First-principles data

| compound | system | theory | remark | k<sub>iz</sub> (Maxwellian, T<sub>e</sub> = 2 eV) [m³/s] | k<sub>iz</sub> (Maxwellian, T<sub>e</sub> = 3 eV) [m³/s] | k<sub>iz</sub> (Maxwellian, T<sub>e</sub> = 5 eV) [m³/s] | k<sub>iz</sub> (Maxwellian, T<sub>e</sub> = 10 eV) [m³/s] |
|---|---|---|---|---|---|---|---|
| gaseous H3PO3 | name: phosphonic acid | binary-encounter-Bethe (BEB) theory on G0W0 levels//ωB97X-D3(BJ) | not checked against measurements | 7.7e-17 | 8.7e-16 | 7.3e-15 | 4.6e-14 |
| gaseous LaCl3 | name: lanthanum trichloride | binary-encounter-Bethe (BEB) theory on G0W0 levels//ωB97X-D3(BJ) | not checked against measurements | 3.9e-16 | 3.6e-15 | 2.4e-14 | 1.2e-13 |
| gaseous HfCl3(OAc) | name: (acetato)trichlorohafnium | binary-encounter-Bethe (BEB) theory on G0W0 levels//ωB97X-D3(BJ) | not checked against measurements | 3e-16 | 3.1e-15 | 2.4e-14 | 1.4e-13 |
| gaseous ReOF4 | name: tetrafluorooxorhenium | binary-encounter-Bethe (BEB) theory on G0W0 levels//ωB97X-D3(BJ) | not checked against measurements | 3.9e-17 | 5.4e-16 | 5.7e-15 | 4.4e-14 |